compound; symmetry; case; theory; remark; result
CHC(C)O(ads) → CC(C)O(ads) + H(ads) on the Mo(321) surface; -; -; rev-vdW-DF2; not checked against measurements; reaction energy (each species adsorbed separately) -0.02 eV
Al-terminated θ-CuAl2(110) / 4 atomic planes of rock-salt TiN(001) / Al-terminated θ-CuAl2(110) junction; -; lowest layer named first, shared in-plane supercell holding 5:12:5 surface cells, peak strain 2.8%, angle between close-packed rows across the lower interface 16°, across the upper 16°; LAK + Landauer transport; "the same calculation in r2SCAN missed its lab check on sharp joins of pure metals; an idealized interface; may not be converged; a lower structure may exist"; "specific resistance 3.19 fΩ m²; mean electron reflection probability 73.7 %; Landauer conductance per area 0.2307 ×10¹⁵ S/m²"
electron-impact dissociative attachment of WOS gas forming WO and S⁻; -; -; PBE0-D3(BJ)//ωB97X-D3(BJ); "not checked against measurements; a ground state's spin is unsure"; thermochemical threshold energy at 0 K 2.88 eV
the aqueous cleavage of the Si-N bond of Si(NH2)2F-NHSiH3 (a cluster model of silicon nitride) by acid hydrolysis with H3O⁺; -; 6 further explicit waters, etchant at 1 mol/L, associative path; ωB97M-V/C-PCM//B3LYP-D4; this method missed its lab check; "Gibbs energy of the reactant complex relative to the separated reactants (25 °C) -7.3 kJ/mol; Gibbs energy of the first transition state relative to the separated reactants (Si-O forms, 25 °C) 7.5 kJ/mol; Gibbs energy of the first intermediate relative to the separated reactants (adduct, 25 °C) -14.8 kJ/mol; Gibbs energy of the second intermediate relative to the separated reactants (adduct, 25 °C) -18.5 kJ/mol; Gibbs energy of the third transition state relative to the separated reactants (2 H transfers, 25 °C) -12.4 kJ/mol; Gibbs energy of the third intermediate relative to the separated reactants (adduct, 25 °C) -64.0 kJ/mol"
amorphous indium gallium zinc oxide with an atomic ratio of In:Ga:Zn = 4:1:1; -; "O atom (neighbours In at 2.05 Å (which has 5 O), In at 2.07 Å (5 O), In at 2.14 Å (4 O); 2.44 Å from the defect) at an O vacancy (charge 0; the missing O was bonded to 4 In; nearest metals In at 1.6 Å, In at 2.0 Å, In at 2.2 Å, In at 2.6 Å and Ga at 3.7 Å), smeared by 1 eV, energy axis anchored to the peak position measured for ZnO"; r2SCAN with half a core hole; "such values missed their lab check; a learned potential made the glass; it may ionize in a larger cell"; "onset of the O K-edge absorption (where the cross-section reaches 0.25 Mb) 530.67 eV; centroid of the O K-edge absorption (over 528 to 548 eV) 538.25 eV; peak energy of the O K-edge absorption (1st of 5 peaks) 532.6 eV; peak energy of the O K-edge absorption (2nd of 5 peaks) 535.9 eV; peak energy of the O K-edge absorption (3rd of 5 peaks) 540.4 eV; peak energy of the O K-edge absorption (4th of 5 peaks) 542.1 eV"
wurtzite Al0.75Sc0.25N with In on 8.33% of the cation sites; -; stress-free, one quasi-random Al32Sc12In4N48 cell; r2SCAN+rVV10; -; "effective coordination number of N 3.8; mean bond length of N 1.946 Å"
cubic platinum; Fm3̄m, No. 225; atomic S_ads on the (111) face, surface: unreconstructed (557), step type: A, terrace width: 13.6 Å, step length per S: 8.3 Å, site: fcc hollow at step, coordination: 1 Pt (edge) + 2 Pt (terrace); DFT-PBEsol; -; "height above the unrelaxed step edge 1.51 Å; offset from the unrelaxed step edge towards the lower terrace -1.69 Å; shortest S-Pt distance 2.26 Å"
an isolated pair of neutral Zn and Cs atoms; -; lowest electronic state found, relative to the separate atoms; scalar-relativistic r2SCAN; not checked against measurements; "interaction energy (3.5 Å apart) -0.018 eV; interaction energy (3.75 Å apart) -0.085 eV"
bare CoSi2(111), ending in a Si-Co-Si trilayer; -; "surface Si atom (bonded to 3 Co and 2 Si, and to C and Mg of the adsorbate; level with the adsorbate-free surface's top heavy atom) beside intact adsorbed MgCp2, coverage 0.91 per nm²"; RPBE ΔSCF on r2SCAN+rVV10 geometries; "its lab check passed, but had no case like this; partly dissociated, with a bond stretched by over 18%"; "core-level Si 2p3/2 binding energy (from the Fermi level, calibrated to one measured line) 99.37 eV; core-level Si 2p3/2 binding-energy shift (relative to the substrate's own line) -0.13 eV"
second transition state in the aqueous oxidation of the Si-Si bond of Si(SiH3)(NH2)(OH)-SiH3 (a cluster model of silicon with nitrogen) by HO2⁻; -; "3 further explicit waters, etchant at 1 mol/L, multistep oxidation; at this point: Si-O forms, Si-Si breaks, O-O breaks and H transfer"; B3LYP-D4/C-PCM; -; "Si-Si distance (bond to the leaving group) 2.450 Å; magnitude of the imaginary frequency 350 cm-1"
the reaction BF2* → BF* + F* on Ir(111); -; -; harmonic transition-state theory on r2SCAN+rVV10//rev-vdW-DF2; the same calculation in rev-vdW-DF2 missed its lab check on barriers; "log10 of the forward rate constant in s⁻¹ (200 °C) 2.7; log10 of the forward rate constant in s⁻¹ (300 °C) 4.3; log10 of the forward rate constant in s⁻¹ (400 °C) 5.5; log10 of the backward rate constant in s⁻¹ (300 °C, per site at unit coverages) 10.0"
rhombohedral IGZO; R3m, No. 160; point defect Li_In, ordered host, defect in charge state -2; DFT-r2SCAN; rough, as an atom is too loosely held to be harmonic; "on-site force constant of Li (softest direction) 1.4 eV/Å²; on-site force constant of Li (intermediate direction) 2.2 eV/Å²; on-site force constant of Li (stiffest direction) 2.2 eV/Å²"
NiF₂ (110) surface; -; top Ni atom (originally bonded to 5 F) carrying 1 Cl (the surface has 1 F fewer), 1.20 nm² surface cell; r2SCAN+rVV10; a state may be metastable; "Bader charge of the Ni atom 1.40 e; outward displacement of the Ni atom 0.01 Å; length of the Ni atom's shortest bond to the surface 1.95 Å; number of the Ni atom's remaining bonds to the surface 4"
yttrium–bismuth neutral-atom pair in isolation; -; lowest unrestricted SCF solution located; scalar-relativistic ωB97M-V; unlike r2SCAN's; net number of unpaired spins (1.6 Å apart) 0.00
the reaction cyclo[CH(O)CHCHCHCHCHCHCH]* → cyclo[CHCHCHCHCHCHCHCH]* + O* on Cu(111); -; -; rev-vdW-DF2; this method missed its lab check; activation barrier from the adsorbed reactant 0.33 eV
bare α-Al2O3(0001); -; ordered monolayer of the alcohol C12H26O (R-OH → RO* + H*, R = dodecyl, H* on a surface anion), 2.56 molecules per nm², 1 per cell; optB88-vdW on rev-vdW-DF2 geometries; "this kind of calculation missed its lab check; such changes were mostly too negative"; change in work function on coating (the step in the vacuum level, with no band bending) 0.83 eV
dissociation of CoO(OH) into Co(OH) and O in the gas phase; -; -; CCSD(T)//ωB97X-D3(BJ); "not checked against measurements; some of this molecule's thresholds have a large triples correction"; bond dissociation energy at 0 K 4.69 eV
AlEt3 adsorbed on Ge(100)-(2×1), with one Cl on each dimer atom; -; coverage 0.78 per nm², reacted: split into AlC4H10Cl (with Cl from the surface, on Cl) and C2H5 (on Ge), 1 Al-C bond opened; rev-vdW-DF2//r2SCAN+rVV10; "not checked against measurements; counts from the monomer, though the vapour can be largely dimers; other products may be lower"; reactive adsorption energy from the gas (negative if exothermic) -1.88 eV
amorphous Si3N4 with 4.3 NH2 and 4.3 NH per nm²; -; reaction N-H* + AlCl3 → N-AlCl2* + HCl, 1.16 nm² cell, gas at 10 Pa; transition-state theory on r2SCAN+rVV10; "this method missed its lab check on sticking probabilities; its edge-sharing tetrahedra may be unusually reactive; one patch of a glass that a learned potential made; the slab has a lower form"; "Arrhenius activation energy of the reaction from the adsorbed state (250 °C) 1.11 eV; log10 of the prefactor of the reaction from the adsorbed state in s⁻¹ (250 °C) 12.4; log10 of the rate constant of the reaction from the adsorbed state in s⁻¹ (250 °C) 1.6; log10 of the reaction probability per collision (250 °C) 0.0"
amorphous In-Ga oxide (In:Ga = 1:5); -; O atom (of those within 4 Å) whose 1s level changes most at interstitial H (charge -1); DFT-r2SCAN; "such values missed their lab check; a learned potential made the glass; some sites include a lasting rearrangement of the glass; most sites probably have a lower form"; "size of the quadrupole coupling C_Q of ¹⁷O (mean over 8 sites) 5.06 MHz; size of the quadrupole coupling C_Q of ¹⁷O (lowest of 8 sites) 2.30 MHz; size of the quadrupole coupling C_Q of ¹⁷O (highest of 8 sites) 6.60 MHz; scatter (1σ) of the size of the quadrupole coupling C_Q of ¹⁷O (over 8 sites) 1.26 MHz; size of the quadrupole coupling C_Q of ¹⁷O (mean over the 4 sites where it's bonded to 3 Ga) 5.61 MHz; size of the quadrupole coupling C_Q of ¹⁷O (mean over the 3 sites where it's bonded to 1 In and 2 Ga) 5.25 MHz"
HBr/H/Si₀.₅Ge₀.₅(100)-(2×1) with 1 ML H, i.e. one H per surface dimer atom; -; associative (non-dissociative) adsorption at 0.82 nm⁻²; ωB97M-V//r2SCAN+rVV10; "not checked against measurements; one random arrangement of the alloy"; adsorption energy (negative if bound) -0.22 eV
gas-phase reaction GaH3(py) → GaH3 + pyridine; -; py: pyridine; r2SCAN-D4//PBE0-D3(BJ); this method missed its lab check; bond dissociation enthalpy at 298 K 99.9 kJ/mol
gas-phase dissociative electron attachment e⁻ + c-C4H6F2 → C4H6F (SMILES F[C]1CCC1) + F⁻; -; parent molecule: 1,1-difluorocyclobutane; PBE0-D3(BJ)//ωB97X-D3(BJ); not checked against measurements; thermochemical threshold energy at 0 K 1.85 eV
gas-phase reaction [Al(NCO)3]2 → 2 Al(NCO)3; -; -; a collision-limit estimate on r2SCAN-D4//PBE0-D3(BJ); not checked against measurements; "log10 of an upper bound on the high-pressure rate constant in s⁻¹ (200 °C) -1.4; log10 of an upper bound on the high-pressure rate constant in s⁻¹ (300 °C) 2.3; log10 of an upper bound on the high-pressure rate constant in s⁻¹ (400 °C) 4.9"